At the PBEsol+D3 level, gamma′-GaSe (-4.5% (0001) biaxial strain) shows a calculated lowest direct bandgap of 1.793 eV. In experiments on unstrained GaSe (ε, P-6m2), the smallest direct gap is 2.13 eV (single crystal, 4.2 K, magneto-optical absorption).

At the HSE level, CsKH$_2$I$_4$ in I422, #97 shows a calculated lowest direct bandgap of 4.658 eV.

At the AM05 level, SrCaYAgSe$_4$ in P2/m, #10 (-1.6% (001) biaxial strain) shows a calculated lowest direct bandgap of 1.262 eV.

At the r²SCAN level, LiAuAs2 in C2/m (on the lattice of LiAuP2) shows a calculated lowest direct bandgap of 0.760 eV.

According to HSE, GeS2 in P3121 (-0.75% biaxial strain in the (0001) plane) has a calculated lowest direct bandgap of 3.108 eV, an E$_{strain}$ of 0.500 meV/atom and a mean in-plane normal stress in the tension-positive convention of -0.462 GPa.

At the HSE06+D3(BJ) level, HfZrS4 in P-3m1 (+2.25% biaxial strain in the (0001) plane) shows a calculated lowest direct bandgap of 2.249 eV.

At the DD-r2SCANH level, InAl$_4$P$_3$As$_2$ in R3m, #160 shows a calculated lowest direct bandgap of 2.920 eV.

At the HSE level, MgZnCdBeSe4 in I-4 shows a calculated lowest direct bandgap of 2.842 eV.